Simulation summary

| compound | symmetry | system | method | remark | result |
|---|---|---|---|---|---|
| Cd1 Hg1 S1 Se1 | P3m1, no. 156 | (0001) biaxial strain, ε = -2.4% | HSE06 hybrid DFT | - | theoretical lowest direct bandgap 0.691 eV |
| Bi2S3 | R-3m | at 2 GPa | vdW-DF | - | density of electronic states g(E) within roughly 0.2 eV on either side of the Fermi level 0.302 states/eV per atom |
| Co1 Ir1 O8 Sb2 | P-1, no. 2 | (010) biaxial strain, ε = +0.75% | r2SCAN meta-GGA | - | longest center-to-vertex distance in the O coordination polyhedron 2.111 Å; ε_zz (z normal to the (010) plane) -0.433 % |
| Cd1 Hg1 Se2 | P4/mmm, no. 123 | same cell size and shape as CdHgS2 | r2SCAN meta-GGA | - | bulk modulus 119 GPa |
| Au5 W1 | P-62m, no. 189 | (0001) biaxial strain, ε = +2.4% | LAK | - | density of electronic states g(E) within roughly 0.2 eV on either side of the Fermi level 0.489 states/eV per atom |
| Al1 O4 W1 | Pmmm, no. 47 | - | r2SCAN meta-GGA | - | density of electronic states g(E) within roughly 0.4 eV on either side of the Fermi level 0.191 states/eV per atom; relative energy vs. P21/c ordering 104.4 meV/atom |
| L10 CoPt | P4/mmm | -0.5% uniaxial strain along [001] | DFT (PBEsol) | - | mean transverse strain ε_trans 0.157 % |
| Bi2 Cd2 Sr1 | P-3m1, no. 164 | - | r2SCAN meta-GGA | - | heat of formation -0.5 eV/atom |
| Mn5Sn6 | Immm | - | HSE03 | not the ground state | density of electronic states g(E) within roughly 0.4 eV on either side of the Fermi level 0.519 states/eV per atom; spin polarization near the Fermi level -35.04 %; maximum local spin moment 3.957 μB |
| As6 Ga7 Sb1 | R3m, no. 160 | (0001) plane strained biaxially by +3%, remaining dimensions unchanged | PET-OMat-S (machine-learned potential) | - | strain-induced change in total energy 18.17 meV/atom; direction-averaged in-plane stress σ_ip (positive for tension) 3.647 GPa |
| Li1 Ni1 Sn1 Y1 | F-43m, no. 216 | - | WC | - | heat of formation -0.6 eV/atom |
| Al4 Mn1 Rh2 | R-3m, no. 166 | - | OFR2 | - | magnetization M 0.4 μ_B/atom |
| O6 Te1 W1 | Cmmm, no. 65 | (100) biaxial strain, ε = -0.8% | DFT (PBEsol) | doubtful | harmonic average of the effective mass of holes over crystal directions 1.683 m₀ |
| Cl10 H6 Pb4 Si4 | P-1, no. 2 | - | r²SCAN+D3(BJ) | - | lowest optical phonon frequency at Γ (imaginary shown as negative) 23.49 1/cm |
| Ga1 In1 Nb6 | Pm-3, no. 200 | - | r2SCAN meta-GGA | doubtful: the cell's symmetry or starting geometry may have kept it from a lower structure | density of electronic states g(E) within roughly 0.2 eV on either side of the Fermi level 1.389 states/eV per atom |
| NiAs-type barium oxide | P63/mmc, no. 194 | (11-20) biaxial strain, ε = -2.4% | WC | - | V/N 20 A^3/atom |